Crystal & Space group & Case & Method & Remark & Activation barrier for capture of a hole at charge -1, Marcus model [eV] \\
\hline
α-quartz SiO2 & P3221 & Al on Si's site next to interstitial H, net spin 0 μB at charge 0 and 1 μB at charge -1 & r2SCAN & one charge is never the lowest (negative U); other motions may carry the capture; one vibration describes it poorly; from an extrapolated curve; such barriers missed their lab check, and real ones can be far lower & 0.26 \\